| compound | case | method | remark | ΔΔE_TS (covered − clean, each vs. gas phase) [eV] |
|---|---|---|---|---|
| Si2Cl6* → SiCl2SiCl3* + Cl* step on Ni-terminated δ-Ni2Si(100), indexed with b < a < c, at an Si precoverage of 13.4 nm⁻² | slab area 1.05 × 10⁻¹⁴ cm² per cell | optB88-vdW//rev-vdW-DF2 | the same calculation in rev-vdW-DF2 missed its lab check on clean surfaces' barriers; the saddle is mainly another motion than the bond's breaking; it binds differently on the clean surface; the clean surface's value is doubtful | 0.59 |
| SiH4* + F* → SiH3* + HF* on Si-terminated TaSi2(10-12) with a F precoverage of 15.7 per nm² | slab area 1.53 × 10⁻¹⁴ cm² per cell | RPBE//rev-vdW-DF2 | the layer has a lower arrangement that the search missed; the surface itself rearranges; the layer rearranges into a lower form than its reference; the search may have missed a lower arrangement of the layer; may include a further rebuilding of the surface; a lower path, on which other bonds change too, may exist; it binds differently on the clean surface | 1.31 |
| the reaction Al(CH3CH(CH2)CH3)3* → Al(CH3CH(CH2)CH3)2* + CH3CH(CH2)CH3* on Al/Ni-terminated NiAl(110) precovered with 1.8 CH2CHCH2 per nm² | 1.64 nm² cell | r2SCAN+rVV10//rev-vdW-DF2 | the same calculation in rev-vdW-DF2 missed its lab check on clean surfaces' barriers; the barrier may be too high, as the path starts above the reactants' lowest state; the saddle has no imaginary mode on a rigid slab; the layer rearranges into a higher form than its reference, and a lower one may exist; the clean surface's value is doubtful | 0.35 |
| the reaction Si3H8* → SiH3SiH2* + SiH3* on Ru/Si-terminated CsCl-type RuSi(110) precovered with 14.4 Si per nm² | 0.97 nm² cell | rev-vdW-DF2 | this method missed its lab check on clean surfaces' barriers; the clean surface was searched harder than the layer; it binds differently on the clean surface | 3.24 |
| the reaction N2O* → NO* + N* on Rh(111) precovered with 1.9 (MeCp) per nm² | 1.57 nm² cell | optB88-vdW//rev-vdW-DF2 | the same calculation in rev-vdW-DF2 missed its lab check on clean surfaces' barriers; the clean surface's cell may differ in width | -0.13 |
| ALD surface step MoCl4* + B* → MoCl3* + BCl* on Mo(321) with 16.2 nm⁻² of preadsorbed B | slab area 1.11 × 10⁻¹⁴ cm² per cell | r2SCAN+rVV10//rev-vdW-DF2 | the same calculation in rev-vdW-DF2 missed its lab check on clean surfaces' barriers; the search may have missed a lower arrangement of the layer; only an estimate, as no saddle converged | 2.23 |
| the reaction Cu(P(CH3)3)(Cp)* → Cu(Cp)* + P(CH3)3* on Al-terminated θ-CuAl2(001) precovered with 3.3 (Cp) per nm² | 1.83 nm² cell | optB88-vdW//rev-vdW-DF2 | the same calculation in rev-vdW-DF2 missed its lab check on clean surfaces' barriers; the barrier may be far too high, as the path may not begin at the reactant's lowest pose; the layer rearranges into a higher form than its reference, and a lower one may exist; the search may have missed a lower arrangement of the layer; it binds differently on the clean surface | 1.72 |
| reaction Ru(acac)2(CO)2* → Ru(acac)(CO)2* + acac* on Al-terminated RuAl(100) precovered with 4.3 C2H5 per nm² | 1.61 nm² cell, acac: acetylacetonate | rev-vdW-DF2 | this method missed its lab check on clean surfaces' barriers; the clean surface was searched harder than the layer; only an estimate, as no saddle converged; it binds differently on the clean surface | 2.59 |
| reaction Ti(N(CH3)2)2Cl2* → Ti(N(CH3)2)Cl2* + N(CH3)2* on Al-terminated γ-TiAl(110) precovered with 7.3 Cl per nm² | slab area 1.37 × 10⁻¹⁴ cm² per cell | RPBE//rev-vdW-DF2 | the layer has a lower arrangement that the search missed; the surface itself rearranges; counts from the reactant's rearranged layer; the top may be too high, as its layer is in a higher form than the reactant's; the search may have missed a lower arrangement of the layer; may include a further rebuilding of the surface; the layer is metastable; it binds differently on the clean surface | 2.89 |
| surface reaction HCOOH(ads) → HCOO(ads) + H(ads) on Cp-covered Ru(0001) (1.9 Cp nm⁻²) | slab area 1.59 × 10⁻¹⁴ cm² per cell | optB88-vdW//rev-vdW-DF2 | the same calculation in rev-vdW-DF2 missed its lab check on clean surfaces' barriers; the clean surface's cell may differ in width | -0.13 |
| dissociation of adsorbed MoO2Cl into adsorbed MoO2 and Cl on the O-covered, Si-terminated Mo3Si(110) surface (8.9 O nm⁻²) | slab area 1.35 × 10⁻¹⁴ cm² per cell | r2SCAN+rVV10//rev-vdW-DF2 | the same calculation in rev-vdW-DF2 missed its lab check on clean surfaces' barriers; the layer has a lower arrangement that the search missed; the surface itself rearranges; the layer rearranges into a higher form than its reference, and a lower one may exist | 0.50 |
| the reaction NbCl5* → NbCl4* + Cl* on Si-terminated NbSi2(10-12) precovered with 16.9 Nb per nm² | 1.53 nm² cell | optB88-vdW//rev-vdW-DF2 | the same calculation in rev-vdW-DF2 missed its lab check on clean surfaces' barriers; the surface itself rearranges; counts from the reactant's rearranged layer; the top may be too high, as its layer is in a higher form than the reactant's; the layer is metastable; only an estimate, as no saddle converged; the clean surface's value is doubtful | -4.45 |